DFT results

A V$_\text{O}$-C$_\text{O}$ pair in corundum (aluminium oxide) (charge -1, spin 1/2, about C1 symmetry, nucleus: Al with 5 O at 1.85 to 1.99 Å, 3.27 Å from the atom with the most spin) was studied in HSE06 (remark: the isotropic part lacks core polarization), where its principal ²⁷Al hyperfine coupling of smallest magnitude equals 194 MHz, its intermediate-magnitude principal value of the ²⁷Al hyperfine tensor equals 194 MHz and its ²⁷Al principal hyperfine constant A$_{ii}$ (largest in magnitude) equals 230 MHz.